Formula	Symmetry	Method	Remark	Result
HoNiGe₂	Cmcm	DFT (r2SCAN)	-	dNN(Ni–Ge) 2.27 angstrom; dNN(Ho–Ge) 3.09 angstrom
Nb₃Ru₄Zn	P4/mmm	DFT (r2SCAN)	-	shear modulus G 98.8 GPa; tensile modulus 261 GPa; Poisson's ratio 0.32; calculated density 10.3 g cm⁻³; incompressibility K 245 GPa; AU 0.13
Sc₂Cu₄Zn₅	Fmmm	DFT (r2SCAN)	-	width of the hyperbolic region 0.00 eV; average interband ε₂ between 800 and 2500 nm 54
Ba₂GaBiAs	P2₁/m	r2SCAN+rVV10	-	Fermi-level density of states 0.43 per eV per atom
Sc₁₀Ga₃Sb₃	P-62m	DFT (r2SCAN)	metallic, and in good metals electrons carry most of the heat	B/G ratio 1.37; longitudinal elastic wave velocity (vl) 5.70 km s⁻¹; sound velocity vT (shear mode) 3.47 km s⁻¹; average elastic wave velocity vm 3.83 km s⁻¹; θD 407 K; amorphous limit of the lattice thermal conductivity 0.90 W/(m K)
Cs₃Cr₂Cl₇	I4/mmm	r2SCAN+U+rVV10	-	ΔHf -1.87 eV/atom
antiperovskite Ni₃InN	-	DFT (r2SCAN)	-	σ_abs/V for a small spherical nanoparticle in water at λ = 400–700 nm 13 μm²/μm³; σ_abs/V for a small spherical nanoparticle in water at λ = 700–1350 nm 7.7 μm²/μm³
Zr₂TaRu	Imm2	DFT (r2SCAN)	-	interband contribution to ε2 at 3 eV 19; interband contribution to ε2 at 5 eV 14